DFT results

r²SCAN+rVV10 run on freestanding (010)-oriented antipolar Pbca HfO2 thin film with a thickness of 6 cation layers, indexed using lattice parameters 10.0, 5.2 and 5.0 Å, applied biaxial strain of -1.5%, nothing adsorbed (remark: not checked against measurements) finished: mean bond length of O bound to 4 cations (at the surface) = 2.20 Å, mean Bader charge of O bound to 4 cations (at the surface) = -1.33 e